DFT results

bare Al(111), ordered monolayer of the amine C10H6F17N (R-NH2 → RNH2*, R = 1H,1H,2H,2H-perfluorodecyl), 2.9 molecules per nm², 1 per cell by BEEF-vdW on rev-vdW-DF2 geometries (remark: not checked against measurements) → bare-surface work function Φ0 4.26 eV
pristine TiN(100), ordered monolayer of the alkyne C20H38 (R-C≡CH → RCC* + ½ H2, R = octadecyl), Γ = 3.2 molecules nm⁻², 2/cell by optB88-vdW on rev-vdW-DF2 geometries (remark: not checked against measurements; noisy by about 0.05 eV) → bare-surface work function Φ0 3.20 eV
bare Ag(111) substrate, ordered monolayer of the alcohol C12H26O (R-OH → RO* + ½ H2, R = dodecyl), Γ = 3.97 molecules nm⁻², 2/cell by optB88-vdW on rev-vdW-DF2 geometries (remark: not checked against measurements; noisy by about 0.05 eV) → bare-surface work function Φ0 4.81 eV
bare Pd(111) substrate, ordered monolayer of the thiol C6H6S (R-SH → RS* + ½ H2, R = phenyl), Γ = 3.81 molecules nm⁻², 2/cell by optB88-vdW on rev-vdW-DF2 geometries (remark: not checked against measurements; r2SCAN+rVV10's magnetism here may be an artefact; noisy by about 0.05 eV) → bare-surface work function Φ0 5.57 eV
pristine RuO2(110), ordered monolayer of the carboxylic acid C9H18O2 (R-COOH → RCOO* + H*, R = octyl, H* on a surface anion), Γ = 3.4 molecules nm⁻², 2/cell by optB88-vdW on rev-vdW-DF2 geometries (remark: not checked against measurements; r2SCAN+rVV10's magnetism here may be an artefact; noisy by about 0.05 eV) → bare-surface work function Φ0 5.76 eV
bare Ir(111) substrate, ordered monolayer of the carboxylic acid C13H23F3O2 (R-COOH → RCOO* + ½ H2, R = 12,12,12-trifluorododecyl), Γ = 4.49 molecules nm⁻², 2/cell by rev-vdW-DF2 (remark: not checked against measurements) → bare-surface work function Φ0 5.78 eV
bare Cu(110) substrate, ordered monolayer of the carboxylic acid C13H26O2 (R-COOH → RCOO* + ½ H2, R = dodecyl), Γ = 5.58 molecules nm⁻², 1/cell by BEEF-vdW on rev-vdW-DF2 geometries (remark: not checked against measurements) → bare-surface work function Φ0 4.65 eV
bare Mo(110) substrate, ordered monolayer of the carboxylic acid C12H25NO2 (R-COOH → RCOO* + ½ H2, R = 11-aminoundecyl), Γ = 3.58 molecules nm⁻², 1/cell by BEEF-vdW on rev-vdW-DF2 geometries (remark: not checked against measurements) → bare-surface work function Φ0 4.79 eV